Simulation summary

AlRu in #221, dissolved Ta, rich limits from the elemental reference phases or the onset of spontaneous vacancy formation, neglecting secondary compound phases | RPBE on r2SCAN geometries (remark: the same calculation in r2SCAN missed its lab check; this route is in doubt) | activation energy for Ru-vacancy-mediated diffusion at equilibrium under Ru-rich conditions, referenced to the most stable site 5.85 eV | equilibrium activation energy for diffusion by the Al vacancy mechanism, relative to its most stable site (Ru-rich limit) 6.07 eV | equilibrium activation energy for diffusion by the Ru vacancy mechanism, relative to its most stable site (Al-rich limit) 2.26 eV | activation energy for Al-vacancy-mediated diffusion at equilibrium under Al-rich conditions, referenced to the most stable site 7.56 eV
gaseous TiF(OH)3, name: fluorotrihydroxotitanium | r2SCAN-D4//ωB97X-D3(BJ) (remark: not checked against measurements) | vertical IP 11.33 eV | adiabatic ionisation energy 10.71 eV | adiabatic electron affinity (EA_a) 0.24 eV | vertical photodetachment energy of the anion 1.01 eV
amorphous In-Ga-Zn-O (In:Ga:Zn = 1:2:1), Ga atom (bonded to 4 O; 3.08 Å from the defect) at an O vacancy holding one H (charge -1; as H on metal; the missing O was bonded to 1 In and 2 Ga; nearest metals In at 1.6 Å, Ga at 1.7 Å, Ga at 2.0 Å, Zn at 3.4 Å and In at 3.8 Å) | r²SCAN (remark: not checked against measurements; a learned potential made the glass; metals trap two of the electrons, and in HSE06 such forms are almost never as stable as charge +1; without the cell's charged background, about 0.2 eV higher per unit of positive charge; with the core hole its sign may differ) | initial-state Ga 1s binding energy relative to the average for gallium in the defect-free film -0.03 eV | initial-state Ga 1s core-level binding energy shift relative to the same atom in the defect-free structure 0.12 eV
gaseous AlH2Br, p = 10 Pa, p(N2) = 100 Pa | unimolecular rate theory on r2SCAN-D4//PBE0-D3(BJ) (remark: the same calculation in ωB97M-V missed its lab check on main-group rates; the program warned about an electronic state) | log10 of the total first-order rate constant for one-step unimolecular decomposition, in s⁻¹, at 100 °C -28.5 | log10 of the total first-order rate constant for one-step unimolecular decomposition, in s⁻¹, at 200 °C -20.0 | log10 of the total first-order rate constant for one-step unimolecular decomposition, in s⁻¹, at 300 °C -14.6 | log10 of the total first-order rate constant for one-step unimolecular decomposition, in s⁻¹, at 400 °C -10.8
amorphous TiO2 with 4.1 OH per nm², reaction [C2H5O]* + MoO2Cl2 → Cl* + [C2H5O]MoO2Cl at a full inhibitor layer of ethanol (bound by EtOH + OH* → C2H5O* + H2O; 4.1 per nm²), less one molecule per cell,, 1.46 nm² cell, gas at 10 Pa | transition-state theory on ωB97M-V//r2SCAN+rVV10 (remark: not checked against measurements; in the adsorbed product the ligand only bridges to the surface; no saddle was found; one patch of a glass that a learned potential made; the products lie above the transition state; with estimated vibrations) | common logarithm of the net per-site reaction rate in s⁻¹ at 250 °C, competition from other reactions ignored 4.1 | common logarithm of the net per-site reaction rate in s⁻¹ at 400 °C, competition from other reactions ignored 4.1 | common logarithm of the net per-site reaction rate in s⁻¹ at 550 °C, competition from other reactions ignored 4.0
α-cristobalite SiO2(101) surface with 4.9 NH2/nm², band of the symmetric N-H stretch of NH2 bonded to Hf and Si (one mode per cell) at the reacting site after the step N-H* + HfCl4 → N-HfCl3* + HCl, lateral cell size 1.6 nm² | r2SCAN+rVV10 (remark: such values missed their lab check in r2SCAN+rVV10; one of several forms of this termination; the product may have lower forms) | harm. freq. 3372 cm⁻¹ | anharmonic frequency (Morse estimate) 3209 cm⁻¹ | harmonic wavenumber with deuterium substituted for hydrogen 2445 cm⁻¹
amorphous HfO2 on amorphous In3GaZn2O8, added F atom (bonded to 1 Zn at 1.99 Å, 1 Hf at 2.17 Å and 1 Ga at 2.17 Å; 0.6 Å into the amorphous In3GaZn2O8 from the interface) at an O vacancy with added F (charge +1; 0.6 Å into the amorphous In3GaZn2O8 from the interface) in a stack | PBEsol ΔSCF on HSE06 geometries (remark: atoms' shifts narrowly missed their lab check; one small model of the interface; includes a wider rearrangement of the stack) | F 1s core-electron binding energy (CEBE) relative to Ev of amorphous In3GaZn2O8, after one-point calibration to experiment 684.27 eV
amorphous In-Ga-Zn oxide (In:Ga:Zn = 4:1:1), O atom (bonded to 3 In; 3.06 Å from the defect) at an O vacancy holding one H (charge -1; as H on metal; the missing O was bonded to 3 In and 1 Zn; nearest metals Zn at 1.6 Å, In at 2.1 Å, In at 2.2 Å, In at 3.6 Å and In at 3.7 Å) | HSE06 on r2SCAN geometries (remark: such values missed their lab check; a learned potential made the glass; it may ionize in a larger cell; metals trap two of the electrons, and in HSE06 such forms are almost never as stable as charge +1; includes a lasting rearrangement of the glass) | ¹⁷O quadrupolar coupling constant C_Q 5.35 MHz
a-In2O3, In atom (with a share of the trapped electrons; neighbours O at 2.10, 2.16 and 2.19 Å; nearest metal In at 2.85 Å; 3.41 Å from the defect) at interstitial H (charge -1; as a hydroxyl; nearest metals In at 2.7 Å, In at 2.8 Å, In at 2.9 Å, In at 3.0 Å and In at 3.1 Å) | r2SCAN ΔSCF (remark: not checked against measurements; a learned potential made the glass; it may ionize in a larger cell; metals trap two of the electrons, and in HSE06 such forms are almost never as stable as charge +1; without the cell's charged background, about 0.2 eV higher per unit of positive charge) | In 3d core-level shift (CLS) from the mean In binding energy in the pristine film -0.18 eV
MgO in Fm-3m, Fe on Mg's site, in its lowest form at each charge | HSE (remark: not checked against measurements) | relaxation volume (charge state -1, electron reservoir at the VBM) 5.0 Å³ | Ω_rel for q = -1 with EF at the conduction-band minimum -5.4 Å³
zinc-blende GaAs in F-43m, C on Ga's site, neutral, 1 unpaired electron, 1e20 defects/cm³ | r2SCAN + T-matrix and Boltzmann transport (remark: this method missed its lab check; leaves out scattering by the defect's spin or reorientation; the change in the bonds probably reaches beyond the atoms calculated) | κL (300 K, boundary MFP 20 nm) 5.61 W/mK | κL (300 K, boundary MFP 100 nm) 10.9 W/mK | κL (300 K, boundary MFP 1000 nm) 18.5 W/mK
bare Ru(0001), band of the Mo-Cl stretch of Cl bonded to Mo and Ru (one mode per cell) at the reacting site after the step MoOCl4 → MoOCl3* + Cl*, 1.0 nm² cell | GGA-PBEsol (remark: such values missed their lab check in r2SCAN+rVV10; the product may have lower forms) | harm. freq. 328 cm⁻¹
reaction MoI2* + H* → MoI* + HI* on the Mo(111) surface | harmonic transition-state theory on rev-vdW-DF2 (remark: this method missed its lab check on barriers; a much lower path may exist; no saddle was found on the path) | 200 °C forward rate constant per site at unit coverages, log10(k/s⁻¹) -15.3 | 300 °C forward rate constant per site at unit coverages, log10(k/s⁻¹) -9.8 | 400 °C forward rate constant per site at unit coverages, log10(k/s⁻¹) -5.8 | 300 °C reverse rate constant per site at unit coverages, log10(k/s⁻¹) 11.0
the aqueous cleavage of the Ge-Ge bond of Ge(GeH3)3-GeH3 (a cluster model of germanium) by HF2⁻, 3 further explicit waters, etchant at 1 mol/L, direct path with no adduct | LC-ωPBE-D3(BJ)/SMD//B3LYP-D4 (remark: this method missed its lab check; ωB97M-V's barriers for Ge and SiGe are far above those from measured etch rates) | largest free energy barrier at 25 °C measured from the reactants or any preceding minimum 190.0 kJ/mol | log10 of the reaction rate per bond in 1/s from the Eyring equation at 25 °C with 1 M etchant -20.5
wurtzite AlN, P in an interstitial position (P_i), q = -1 | PBEsol (partly with r2SCAN force constants) + T-matrix (remark: not checked against measurements; the defect's scattering is probably a little low; a weak resonance can come from the cell's size) | phonon-scattering resonance frequency f_res 2.6 THz
gas-phase reaction GaH2Br → GaHBr + H | ωB97M-V//PBE0-D3(BJ) (remark: not checked against measurements) | bond dissociation energy at 298 K (as an enthalpy) 324.5 kJ/mol | reaction Gibbs free energy at 298 K and 1 bar 289 kJ/mol | reaction Gibbs free energy at 500 K and 1 bar 263 kJ/mol | reaction Gibbs free energy at 700 K and 1 bar 238 kJ/mol
tetragonal O3SrTi, F substituting for O (F_O), charge +1, on the O site with 2 Ti at 1.96 Å and 4 Sr at 2.67 to 2.85 Å, atom: Sr with 11 O at 2.66 to 2.86 Å and 1 F at 2.67 Å, 2.7 Å from the defect | r²SCAN | net Bader charge on Sr in the ground state 1.64 e | Sr Bader charge variation ΔQ with respect to the perfect lattice 0.01 e
CO bound to the silicon-terminated (10-11) face of hexagonal-phase MoSi2 | r2SCAN+rVV10//rev-vdW-DF2 (remark: the same calculation in rev-vdW-DF2 missed its lab check on binding energies) | harmonic free energy of adsorption at 10 Pa and 200 °C -0.28 eV | harmonic free energy of adsorption at 10 Pa and 300 °C -0.05 eV | harmonic free energy of adsorption at 10 Pa and 400 °C 0.18 eV
the gas-phase reaction CH3CH(OH)CH2NCH2 → CH2CHCH2NCH2 + H2O | transition-state theory on r2SCAN-D4//PBE0-D3(BJ) with Lindemann falloff (remark: the same calculation in ωB97M-V missed its lab check on main-group rates) | log10 k(T, p) in s⁻¹ for T = 300 °C, p = 100 Pa, bath gas N2 -9.9
gas-phase reaction Nb(NtBu)H3 → Nb(NtBu)H2 + H | a collision-limit estimate on r2SCAN-D4//PBE0-D3(BJ) (remark: not checked against measurements) | common logarithm of an upper bound on the high-pressure-limit rate constant in s⁻¹ at 200 °C -15.1 | common logarithm of an upper bound on the high-pressure-limit rate constant in s⁻¹ at 300 °C -9.4 | common logarithm of an upper bound on the high-pressure-limit rate constant in s⁻¹ at 400 °C -5.5
CaZrO3 perovskite, (001)-oriented film under -2% biaxial strain, space group P21/m, pseudocubic setting with a ≤ b | GGA-PBEsol (remark: not checked against measurements) | a-axis lattice constant 3.911 angstrom | unit cell parameter b 3.911 angstrom | unit-cell dimension c 4.051 angstrom | unit-cell volume per formula unit (V/Z) 61.93 Å³ | average bond angle at anions shared by neighboring octahedra 143.9 deg | largest deviation of α, β or γ from 90° 2.0 deg
charge-compensated Al-doped tetragonal Hf0.5Zr0.5O2 (P42/nmc) with Al on 18.8% of cation sites and vacancies on 4.69% of O sites, cell and ions relaxed to zero stress, single Hf13Zr13Al6O61 SQS cell | r2SCAN+rVV10 (remark: the tetragonal cell is distorted, and is tetragonal only on average) | average QTAIM atomic charge of Al 2.59 e | average QTAIM atomic charge of Hf 2.73 e | average QTAIM atomic charge of Zr 2.68 e | average QTAIM atomic charge of O -1.41 e
hydroxylated hexagonal La2O3(0001), with 10.0 OH per nm², etch step *La + *OH + HBr(g) → *La-Br + H2O(g) (HBr turning OH into H2O), lateral cell area of 1.20 nm² | ωB97M-V//r2SCAN+rVV10 (remark: not checked against measurements; a higher saddle may lie on the way; a lower path may exist; the saddle covers only a later part of the step; the saddle may be that of another motion; the surface has many forms, and lower ones may exist; the surface is metastable, as it has a lower form) | activation barrier from the start of the path 0.79 eV | apparent activation barrier relative to the separated reactants -1.41 eV
gaseous VMe4, name: tetramethylvanadium | ωB97M-V without VV10//ωB97X-D3(BJ) (remark: not checked against measurements) | average static electronic dipole polarizability 14.5 Å³
Be + Rb system (two neutral atoms in free space), most stable electronic state found within the spin-unrestricted approach | scalar-relativistic ωB97M-V (remark: unlike r2SCAN's) | net number of unpaired electrons at 0.8 Å 1 | net number of unpaired electrons at 1.1 Å 1 | net number of unpaired electrons at 1.2 Å 1 | net number of unpaired electrons at 1.3 Å 1 | net number of unpaired electrons at 1.4 Å 1 | net number of unpaired electrons at 1.5 Å 1
(CH3)3CNH2* → CH3C(CH3)CH3* + NH2* on the Mo/N-terminated β-Mo2N(001) surface | rev-vdW-DF2 (remark: this method missed its lab check) | activation barrier relative to the adsorbed reactant 1.31 eV | ETS − E(gas-phase reactant) -0.28 eV
gaseous GaH2(NH2), name: amidodihydridogallium | ωB97M-V//ωB97X-D3(BJ) | vertical IP 9.80 eV
amorphous In-Ga-Zn-O (In:Ga:Zn = 4:2:3), In atom (bonded to 6 O; 2.55 Å from the defect) at an O vacancy holding one H (charge +1; as H on metal; the missing O was bonded to 2 In and 2 Zn; nearest metals Zn at 1.8 Å, Zn at 1.9 Å, In at 2.0 Å, In at 2.6 Å and In at 3.7 Å) | HSE06 on r2SCAN geometries (remark: such values missed their lab check, which had only other elements; a learned potential made the glass) | quadrupole coupling constant C_Q of ¹¹⁵In -238 MHz
formation of the C6F5⁺/F⁻ ion pair in electron collisions with free C6F6 molecules, parent molecule: hexafluorobenzene | r2SCAN-D4//ωB97X-D3(BJ) (remark: not checked against measurements; a ground state's spin is unsure) | thermodynamic energy threshold E_thr at 0 K 11.17 eV
SeZn in #216, coherent twin boundary on (111), rotational twin, periodic images 36 Å apart | r²SCAN (remark: not checked against measurements; a shift away from the gap comes only from the repetition) | calculated BGN -0.003 eV | valence band edge shift with respect to the perfect crystal 0.003 eV | conduction band offset relative to the perfect crystal (positive upward) 0.006 eV
O* on Al-terminated Al3Ta(110), least tightly bound of 3 adsorbed O per cell (4.3 per nm²), on its energetically most favorable site, with the others kept on the surface | rev-vdW-DF2 | magnitude of the largest host-atom displacement from all O in the simulation cell 0.25 angstrom | total host strain energy E_strain from all O atoms in the cell 0.61 eV
baddeleyite-type HfO2, Co substituting for Hf (Co_Hf), charge -1, spin 2, about C1 symmetry, nucleus: O with 3 Hf at 2.12 to 2.21 Å and 1 Co at 2.26 Å, 2.26 Å from the atom with the most spin | r2SCAN on HSE06 geometries | ¹⁷O quadrupolar coupling constant CQ -1.13 MHz | spin-up minus spin-down electron count in the atom's Voronoi cell 0.065 electrons